Calculated properties

## EuCu4P3 (P4/mmm)
HSE06 results
transverse wave speed cT in a polycrystalline solid: 2.941 km/s
Debye temperature ΘD from the average sound velocity: 391.5 K

## La2Pt2CuAuZn4 (P-4m2), +2.25% axial strain along [110] at fixed cross-section
PET-OMAD-S (machine-learned potential) results
remark: doubtful: it relaxed to a cell whose proportions differ from the given one's by over 8%
energy difference ΔE with respect to the unstrained lattice: 3.027 meV atom⁻¹
uniaxial stress (tension positive): 2.212 GPa

## TiNbC (R3m)
PBEsol results
calculated energy gap: 0.00 eV

## ordered HfSe1.25S0.75 (Pm), ordered Pm structure with 54% unlike-atom pairs
optB86b-vdW results
calculated energy gap: 0.38 eV